Simulation summary

| Compound | Space group | Case | Functional | Remark | Result |
|---|---|---|---|---|---|
| rock-salt TiN | - | - | WC | - | N(E) within ~0.2 eV of EF 0.410 states/eV per atom; mean magnitude of the group velocity on the Fermi surface 7.205 10⁵ m/s |
| orthorhombic Sn3Pb3Si2 | Pmm2 | at 1 GPa | PBEsol | - | N(E) within ~0.2 eV of EF 0.182 states/eV per atom |
| monoclinic Sn4PbGe3 | Pm | - | PBE | - | N(E) within ~0.2 eV of EF 0.104 states/eV per atom |
| ZnSiN2 | P-6m2 | at 6 GPa | LDA | - | N(E) within ~0.2 eV of EF 0.357 states/eV per atom; mean magnitude of the group velocity on the Fermi surface 3.926 10⁵ m/s |
| ZrTe2 | P-3m1 | +2.25% biaxial strain in the (0001) plane, other dimensions held | LDA | - | N(E) within ~0.2 eV of EF 0.318 states/eV per atom; mean magnitude of the group velocity on the Fermi surface 4.916 10⁵ m/s; strain energy Es 8.332 meV atom⁻¹; direction-averaged in-plane stress σip (positive for tension) 2.058 GPa |
| A15 Mo3Ga | Pm-3n | - | WC | - | N(E) within ~0.2 eV of EF 0.449 states/eV per atom |
| tetragonal Fe5Co2Pt2Ni | P4/mmm | - | LDA | - | N(E) within ~0.2 eV of EF 0.851 states/eV per atom; spin polarisation near the Fermi level -55.46 %; maximum local spin moment 2.687 Bohr magnetons |
| trigonal AuGaSeTe | P3m1 | at 2 GPa | PBEsol | - | N(E) within ~0.2 eV of EF 0.204 states/eV per atom; mean magnitude of the group velocity on the Fermi surface 3.121 10⁵ m/s |
| MgGdFe4 | F-43m | - | PBEsol | not the ground state | N(E) within ~0.2 eV of EF 1.150 states/eV per atom; spin polarisation near the Fermi level -29.74 %; maximum local spin moment 6.696 Bohr magnetons |
| trigonal HfV2N3 | P-3m1 | - | PBEsol | - | N(E) within ~0.2 eV of EF 0.700 states/eV per atom |
| tetragonal Ta2MoC3 | I4/mmm | - | PBE | - | N(E) within ~0.2 eV of EF 0.378 states/eV per atom |
| trigonal Co3V2Si4 | P-3m1 | - | LDA | - | N(E) within ~0.2 eV of EF 0.365 states/eV per atom |
| AuBi3 | P4/mmm | - | PBEsol | - | N(E) within ~0.2 eV of EF 0.473 states/eV per atom |
| ZrNbNi2 | Pm | - | AM05 | - | N(E) within ~0.2 eV of EF 1.086 states/eV per atom; mean magnitude of the group velocity on the Fermi surface 1.901 10⁵ m/s |
| tetragonal HfVS4 | I-4m2 | at 5 GPa | BLYP | - | N(E) within ~0.2 eV of EF 0.445 states/eV per atom; spin polarisation near the Fermi level 48.38 %; maximum local spin moment 0.834 Bohr magnetons |
| Ta2MoSi6 | C222 | - | PW91 | - | N(E) within ~0.2 eV of EF 0.292 states/eV per atom |
| HfV3N4 | Cmmm | - | PBE | doubtful | N(E) within ~0.2 eV of EF 0.685 states/eV per atom; spin polarisation near the Fermi level 36.32 %; maximum local spin moment 0.995 Bohr magnetons |
| γ′-Ni4N | - | - | WC | - | N(E) within ~0.2 eV of EF 1.594 states/eV per atom; spin polarisation near the Fermi level -51.11 %; maximum local spin moment 0.670 Bohr magnetons |
| tetragonal CuO | P4_2/mmc | +3% biaxial strain in the (001) plane | r²SCAN+D3(BJ) | - | N(E) within ~0.2 eV of EF 0.537 states/eV per atom; mean magnitude of the group velocity on the Fermi surface 3.090 10⁵ m/s |
| ZrAl | P4/mmm | +0.8% uniaxial strain along [001] | vdW-DF-C09 | - | N(E) within ~0.2 eV of EF 0.752 states/eV per atom; mean magnitude of the group velocity on the Fermi surface 4.896 10⁵ m/s; strain energy Es 0.372 meV atom⁻¹; σ_uniaxial (tensile > 0) 0.725 GPa |
| HfMoS3Te | P3m1 | - | LDA | - | N(E) within ~0.2 eV of EF 0.604 states/eV per atom |
| MnFeCoNi | P4mm | - | PBEsol | - | N(E) within ~0.2 eV of EF 1.070 states/eV per atom; mean magnitude of the group velocity on the Fermi surface 2.586 10⁵ m/s; spin polarisation near the Fermi level 13.64 %; maximum local spin moment 2.206 Bohr magnetons |
| orthorhombic RhCu3 | Cmmm | -0.75% biaxial strain in the (001) plane | PBE | - | N(E) within ~0.2 eV of EF 0.744 states/eV per atom; mean magnitude of the group velocity on the Fermi surface 3.798 10⁵ m/s; strain energy Es 1.319 meV atom⁻¹ |
| NiRu2Co | P-6m2 | on the lattice of MoRu2Co | PBE | doubtful: the run may have ended in a false, metastable or unconverged electronic or spin state | N(E) within ~0.2 eV of EF 1.630 states/eV per atom; mean magnitude of the group velocity on the Fermi surface 2.457 10⁵ m/s; maximum local spin moment 0.000 Bohr magnetons |